Calculated properties

tetragonal K4Cd2CS2 (space group P4/mmm), 0.5 GPa
functional: GGA-PBE
volumetric change: -2.522 %

AlN (space group P63/mmc), started as NiAs type
functional: GGA-PBEsol
lowest zone-center optical phonon frequency (negative if imaginary): 200.1 cm⁻¹
one-third of the trace of the high-frequency dielectric tensor: 5.288
experiment: AlN (P63mc): electronic permittivity = 4.6

monoclinic ordered Ge0.3Si0.7 (space group Cm), +2% biaxial strain parallel to (100)
functional: PET-MAD-S 1.6 (machine-learned potential)
cell volume per atom: 21.5 A^3/atom

orthorhombic ZrO2 (space group Pca2_1), -2% biaxial strain parallel to (001)
functional: r²SCAN
energy difference ΔE with respect to the unstrained lattice: 14.22 meV/atom
mean biaxial stress (tension positive): -9.820 GPa

tetragonal GdRuNiSi2 (space group I-4m2), +0.75% uniaxial strain parallel to [001]
functional: GGA-PBE
cell volume per atom: 16.0 A^3/atom

GaS, isolated sheet, +4.8% in-plane biaxial strain
functional: r²SCAN
ionization potential (IP): 6.28 eV

WSiC2 (space group Pmn21), +2.25% biaxial strain in the (010) plane
functional: GGA-PBEsol
calculated bandgap energy: 0.00 eV

TaNbO5 (space group P21/m), +0.8% biaxial strain in the (001) plane
functional: GGA-PBE
electron band mass: 0.67 m_e

tetragonal ordered Sc0.5Al0.5N (space group P4/mmm), 9 GPa
functional: PET-OMat-S (machine-learned potential)
cell volume per atom: 9.8 A^3/atom

hexagonal CuNi3In2 (space group P-6m2), +0.5% biaxial strain parallel to (0001)
functional: GGA-PBEsol
calculated bandgap energy: 0.00 eV

InGa3N4 (space group P3m1)
functional: GFN1-xTB (tight binding)
modulus of rigidity (Hill average): 44.59 GPa
polycrystalline Young's modulus (Hill): 115.3 GPa
elastic stiffness c11: 154.1 GPa
elastic stiffness c12: 62.09 GPa
elastic stiffness c13: 53.39 GPa
elastic stiffness c33: 190.1 GPa

trigonal NaLiV2O4 (space group P-3m1)
functional: GGA-PBE
D_calc: 4.513 g/cm^3
mean nearest-neighbour distance: 2.056 angstrom
unit cell dimension a: 2.776 angstrom
c: 10.79 angstrom
avg. NN distance at the V site (6 neighbors): 2.014 angstrom

trigonal TaPbS3Te (space group P3m1), 0.5 GPa
functional: GGA-PBE
calculated bandgap energy: 0.00 eV

orthorhombic MnSnO4 (space group Cmmm)
functional: PET-OMat-S (machine-learned potential)
modulus of rigidity (Hill average): 75.83 GPa
polycrystalline Young's modulus (Hill): 198.6 GPa
ν_VRH: 0.309
speed of sound (longitudinal, polycrystalline): 6.835 km/s
transverse elastic wave velocity in the polycrystal: 3.591 km/s
elastic-constant Debye temperature TD: 534.6 K

rhombohedral BaTiO3, -3% biaxial strain parallel to (0001)
functional: GGA-PBEsol
remark: doubtful
energy difference ΔE with respect to the unstrained lattice: 26.92 meV/atom

orthorhombic SnHfO4 (space group Cmmm)
functional: rVV10
cell volume per atom: 12.9 A^3/atom